Calculated properties

crystal & symmetry & case & functional & remark & result \\
\hline
O at a subsurface interstitial site of Pd(111) & - & least tightly bound of 9 adsorbed O per cell (15.1 per nm²), incorporated at its most favorable site up to 2.15 Å into the slab, with the others kept on the surface & rev-vdW-DF2 & a host atom moved far off its site; metastable, as a structure with a displaced host atom lies over 1 eV lower & largest O-induced displacement of a host atom (all O atoms in the cell combined) 1.45 Å; substrate deformation energy per supercell caused by all its O atoms 2.25 eV \\
silicon-I & - & Bi_Si-Zn_Si pair, charge 0, spin 1/2, about Cs symmetry, nucleus: Si with 4 Si at 2.35 to 2.36 Å, 6.05 Å from the atom with the most spin, mean of 2 alike & PBEsol on HSE06 geometries & probably depends on the cell's size & atomic spin population (Voronoi partitioning) 0.022 electrons \\
reconstructed F/NH-containing amorphous Si3N4 with 6.9 nm⁻² of adsorbed HF & - & removal of one surface atom as SiF4(g), 1.16 nm² surface cell & rev-vdW-DF2//r2SCAN+rVV10 & not checked against measurements; a rebuilt layer, which a real surface needn't reach; an upper bound; one patch of a glass that a learned potential made & energy cost of removal at the easiest site found, with any ligands abstracted from the surface 3.34 eV \\
polar orthorhombic (Pca21) HfO2 with In on 6.25% of the cation sites and compensating vacancies on 1.56% of the O sites & - & (111) film, biaxial strain ε = 0%, one Hf30In2O63 quasirandom cell, lowest-lying unconstrained +P to −P path found, 32 f.u. & LDA & not checked against measurements & energy barrier to polarisation reversal, ΔEb 56.3 meV per formula unit \\
GaN/SiO2 heterostructure formed on the polar surfaces of GaN & - & Ga atom (bonded to 2 N at 1.89 to 1.95 Å and 2 O at 1.96 to 2.00 Å; 2.0 Å from the defect's centre; 0.8 Å into the GaN from the interface at the Ga face (0001) of GaN) at an N vacancy (charge +1; 1.3 Å into the GaN from the interface at the Ga face (0001) of GaN) in a stack & r2SCAN ΔSCF on HSE06 geometries & atoms' shifts narrowly missed their lab check; one small model of the interface; atoms move off their sites & Ga 2p core-level shift (CLS) from the mean binding energy inside the GaN in the absence of the defect 1.41 eV \\
gas-phase conversion of In(NH2)F2 to In(NH2)2F via protonolysis by NH3 with release of HF & - & - & collision-limit rate theory on CCSD(T)//ωB97X-D3(BJ) & the same calculation in ωB97M-V missed its lab check on rates; no saddle was found, and the real rate may be far lower; the pair may be trapped as a complex & log10 of an upper limit on the rate constant (cm³ molecule⁻¹ s⁻¹) at 100 °C in the high-pressure limit -14.5; log10 of an upper limit on the rate constant (cm³ molecule⁻¹ s⁻¹) at 200 °C in the high-pressure limit -13.4; log10 of an upper limit on the rate constant (cm³ molecule⁻¹ s⁻¹) at 300 °C in the high-pressure limit -12.6; log10 of an upper limit on the rate constant (cm³ molecule⁻¹ s⁻¹) at 400 °C in the high-pressure limit -12.1 \\
acetic-acid cleavage of the Si–N bond in Si(NHSiH3)2(OH)–NHSiH3 (Si3N4 cluster model) in aqueous solution & - & 1 M etchant, 3 more waters treated explicitly, associative channel & ωB97M-V/SMD//B3LYP-D4 & this method missed its lab check & relative electronic energy of the pre-reactive complex (separated reactants set to zero) -40.2 kJ/mol; electronic energy ΔE of the first TS (formation of the silicon-oxygen bond) with the isolated reactants as zero -16.0 kJ/mol; ΔE_elec of the intermediate (adduct) vs. separated reactants -59.2 kJ/mol; TS2 electronic energy (Si-N bond breaks, vs. free reactants) -32.8 kJ/mol; electronic energy of the product complex relative to the isolated reactants -55.0 kJ/mol \\
amorphous InGaZnO_x (In/Ga/Zn molar ratio 5/1/3) & - & In atom (bonded to 6 O at 2.15 to 2.28 Å), quenched sample no. 5, free of defects & r2SCAN with semicore states & such values missed their lab check, which had only other elements; a learned potential made the glass; the sign means little, as η is near 1 & ¹¹⁵In NQCC (C_Q) -80 MHz \\
bare Ag(111) & - & ordered monolayer of the phosphonic acid C4H11O3P (R-PO(OH)2 → RPO3* + H2, R = butyl) & r2SCAN+rVV10 on rev-vdW-DF2 geometries & not checked against measurements; a small difference, which magnifies errors & grafting energy per additional molecule between grafting densities of 3.47 and 3.97 nm⁻² (negative = favourable) 1.0 eV; grafting energy per additional molecule between grafting densities of 3.97 and 4.63 nm⁻² (negative = favourable) 0.5 eV \\
polar orthorhombic hafnium dioxide & Pca21, orthorhombic & Al_Hf-V_O pair, +2 charge state, spin-1/2, at the O site with 4 Hf neighbors at an average distance of 2.18 Å, near-C1 symmetry & DD-PBE0 on HSE06 geometries & the electron may be partly the host's own & combined contribution of all aluminum atoms to the net spin magnetisation -0.01 electrons; combined contribution of all hafnium atoms to the net spin magnetisation -0.02 electrons; combined contribution of all oxygen atoms to the net spin magnetisation 1.03 electrons \\
isolated W adatom on strained Ir(111) (in-plane εxx = εyy = −1.5%) & - & - & transition-state theory on r2SCAN+rVV10 & not checked against measurements & surface-diffusion hop rate per path, lowest-barrier direction, 25 °C 48 s⁻¹; surface-diffusion hop rate per path, lowest-barrier direction, 100 °C 7100 s⁻¹; surface-diffusion hop rate per path, lowest-barrier direction, 250 °C 2.1e+06 s⁻¹; surface-diffusion hop rate per path, lowest-barrier direction, 400 °C 5e+07 s⁻¹ \\
V_N + 2F defect close to the interface of Si3N4 on the polar faces of GaN & - & 1.4 Å inside the a-Si3N4 layer, measured from interface 2 with the N-face (000-1) of GaN & HSE06 & one site in one model & net spin magnetic moment in charge state -1 0.00 Bohr magnetons \\